- BaSr2Mg2In2(11-20) (space group R-3m), film thickness 13.0 Å: DFT (PBEsol) surface energy 0.66 J/m2
- MgSc4Ag(101) (space group P4/mmm), film thickness 12.6 Å: DFT (PBEsol) surface energy 1.35 J/m2
- Ta6Zn7(10-11) (space group R-3m), film thickness 8.5 Å: r2SCAN meta-GGA surface energy 2.58 J/m2
- Au5CuSn6(11-20) (space group P-31m), film thickness 11.2 Å: optB88-vdW (remark: doubtful: it includes the strain energy of another functional's geometry) surface energy 0.89 J/m2
- NiSe2 (space group I41/amd), (001) surface, 9.7 Å film: MACE-MPA-0 (machine-learned potential) surface energy 0.35 J/m2
- Y5CuIn4(110) (space group P4/mmm), film thickness 9.9 Å: r2SCAN meta-GGA surface energy 0.95 J/m2
- ordered Sb2Se1.5Te1.5(010) (space group Immm), film thickness 9.1 Å: HSE06 hybrid DFT (remark: doubtful: it includes the strain energy of another functional's geometry) surface energy 0.10 J/m2
- ScTeSe(010) (space group Cmcm), film thickness 21.7 Å: DFT-LDA (remark: doubtful: it includes the strain energy of another functional's geometry) surface energy 0.69 J/m2
- GaAl2P2Sb (space group I-4m2), (100) surface, 10.0 Å film: DFT (PBEsol) surface energy 0.74 J/m2
- Ca2Au2Zn (space group P4/mbm), (100) surface, 11.0 Å film: sX-LDA (remark: doubtful: it includes the strain energy of another functional's geometry) surface energy 0.82 J/m2
- FeNiSe4 (space group P21/c), (001) surface, 11.5 Å film: MACE-MPA-0 (machine-learned potential) surface energy 0.44 J/m2
- Ti5Ru4Zn (space group P4/mmm), (101) surface, 9.0 Å film: r2SCAN meta-GGA surface energy 2.85 J/m2
- Li2AuSn2 (space group I41/amd), (001) surface, 4.9 Å film: DFT (PBEsol) surface energy 0.89 J/m2
- MgBi2O4(010) (space group C2/m), film thickness 8.4 Å: DFT-LDA (remark: doubtful: it includes the strain energy of another functional's geometry) surface energy 1.02 J/m2
- MgPbS2(100) (space group C2/m), film thickness 5.6 Å: DFT (PBEsol) surface energy 0.21 J/m2
- L21 MnCu2In(110), film thickness 8.6 Å: PBEsol+SOC (remark: doubtful: it includes the strain energy of another functional's geometry) surface energy 1.35 J/m2
- La2Rh2Au (space group Cmmm), (110) surface, 3.8 Å film: MACE-MPA-0 (machine-learned potential) surface energy 0.90 J/m2
- Pd4Ag (space group R-3m), (10-11) surface, 7.1 Å film: DFT (PBEsol) surface energy 1.83 J/m2
- InAl3BAs5(11-20) (space group R3m), film thickness 5.9 Å: HISS (remark: doubtful: it includes the strain energy of another functional's geometry) surface energy 0.63 J/m2
- SrCo2Sb2(101) (space group I4/mmm), film thickness 12.0 Å: r2SCAN+rVV10 surface energy 1.00 J/m2
- MnCo5Ga2(100) (space group I4/mmm), film thickness 8.0 Å: DFT (PBEsol) surface energy 2.05 J/m2
- molybdenum(001) (space group Pm-3n), film thickness 10.6 Å: r2SCAN+SOC surface energy 3.04 J/m2; vs experiment: Mo (Im-3m): mean surface energy 2.6 J/m²
- HfPtCuIn(110) (space group F-43m), film thickness 6.8 Å: r2SCAN meta-GGA surface energy 1.54 J/m2
- Al2SiSe (space group I-42d), (110) surface, 4.0 Å film: SevenNet-l3i5 (machine-learned potential) surface energy 0.47 J/m2